Calculated properties

## Ni5Co (space group C2/m)
OFR2 results
density of states N(E) averaged over approximately EF ± 0.2 eV: 1.162 states/eV per atom
spin polarisation near the Fermi level: -73.34 %
largest single-site spin moment (m_max): 1.757 μ_B

## YLiO2 (space group P4/nmm), with the lattice vectors of LiBiO2
MGGAC results
calculated min. direct gap: 2.538 eV

## Ga2B3As3Sb2 (space group Imm2)
DFT (r2SCAN) results
density of states N(E) averaged over approximately EF ± 0.2 eV: 0.035 states/eV per atom

## UAl3 (space group Pm-3m)
DFT (LDA) results
remark: not the ground state
magnetic moment: 0.50 μ_B/atom

## BAl3Sb2As2 (space group Cmm2)
rev-vdW-DF2 results
density of states N(E) averaged over approximately EF ± 0.2 eV: 0.024 states/eV per atom

## NbTa2Te4 (space group Pm)
PET-MAD-S 1.6 (machine-learned potential) results
atomic volume: 26.1 Å³/atom

## Mo2SSe3 (space group Cm)
HSE06+D3 results
atomic volume: 19.4 Å³/atom

## Ga3InAsSb3 (space group Amm2)
BEEF-vdW results
atomic volume: 30.5 Å³/atom

## CoIr2Ru2 (space group R3m)
MACE-MPA-0 (machine-learned potential) results
bulk modulus: 310 GPa

## BiSrCs (space group P4/nmm), under an applied pressure of 3 GPa
DFT (LDA) results
calculated min. direct gap: 0.900 eV

## N2Se3O (space group Cc)
r2SCAN+D3(BJ) results
remark: doubtful
directionally averaged hole effective mass (harmonic mean): 2.592 m0

## Ca4HfZr3S12 (space group Pm)
v2-sregTM results
directionally averaged hole effective mass (harmonic mean): 0.772 m0

## AuIF6 (space group Immm)
WC results
remark: doubtful: it includes the strain energy of another functional's geometry
E_f: -1.21 eV per atom

## Ru8W (space group I4/mmm), +4.5% [001]/[110] shear strain
hybrid DFT (HSE06) results
calculated band-gap energy: 0.00 eV

## ScGdSi (space group I4/mmm)
DFT (PBEsol) results
magnetic moment: 2.61 μ_B/atom

## AlNi4U (space group F-43m), biaxial ε∥ = +3%, (001) plane
BEEF-vdW results
remark: doubtful: the average over energy may be far from the value at the Fermi level itself, and can even change the other way
density of states N(E) averaged over approximately EF ± 0.2 eV: 1.714 states/eV per atom

## PbBa2Te3 (space group P-3m1), biaxial ε∥ = -2%, (0001) plane
DFT (PBEsol) results
directionally averaged hole effective mass (harmonic mean): 0.451 m0
elastic strain energy: 4.611 meV atom⁻¹
mean in-plane stress σ∥ (positive = tensile): -0.932 GPa

## Sc2GeN (space group P63/mmc)
vdW-DF2 results
calculated band-gap energy: 0.00 eV

## AlInCo4Ti2 (space group P4/mmm)
DFT (r2SCAN) results
remark: doubtful: two programs disagree under PBEsol
n at 589 nm: 4.447
k at 589 nm: 3.110

## Pb3SeTe2 (space group I4/mmm), under an applied pressure of 3 GPa
hybrid DFT (HSE06) results
calculated band-gap energy: 0.69 eV

## TiV3Mn4 (space group Pmmm)
DFT (r2SCAN) results
remark: doubtful
calculated band-gap energy: 0.00 eV

## Pd3Hf5 (space group P4/mmm)
DFT (r2SCAN) results
atomic volume: 19.0 Å³/atom

## Mn2FeSi2 (space group Immm), with the lattice vectors of FeTi2Si2
hybrid DFT (HSE06) results
magnetic moment: 1.85 μ_B/atom

## CuPt4Ni3 (space group P4/mmm), under an applied pressure of 2.5 GPa
DFT (r2SCAN) results
remark: doubtful
atomic volume: 13.1 Å³/atom

## Ti4S4Se3Te (space group P3m1)
r2SCAN+D3(BJ) results
atomic volume: 21.0 Å³/atom

## Cd2Sr3O5 (space group Immm)
DFT (PBEsol) results
density of states N(E) averaged over approximately EF ± 0.2 eV: 0.097 states/eV per atom

## Cd6Zn4SeSTe8 (space group P1), biaxial ε∥ = -1%, (001) plane
sX-LDA results
calculated band-gap energy: 1.32 eV

## Ta3B2 (space group P4/mbm), -4.5% biaxial strain in the (110) plane
DFT (r2SCAN) results
strain perpendicular to the (110) plane: 3.189 %

## Ag4In4Se5S3 (space group P1), -2% biaxial strain in the (001) plane
hybrid DFT (HSE06) results
cell length a: 6.791 Å
b: 7.134 Å
cell parameter along the c axis: 8.739 Å
ρ: 5.419 g/cm^3
avg. NN distance rNN: 2.527 Å
d_min(S–first shell): 2.467 Å

## CsNa4Cl5 (space group Immm)
PET-OMAD-S+D3(BJ) (machine-learned potential) results
E_f: -1.91 eV per atom

## Co3WSi5 (space group I-4m2), biaxial ε∥ = +1.6%, (001) plane
hybrid DFT (HSE06) results
atomic volume: 13.2 Å³/atom

## Nb2KCsO6 (space group Amm2)
rSCAN results
remark: doubtful: it includes the strain energy of another functional's geometry
E_f: -2.69 eV per atom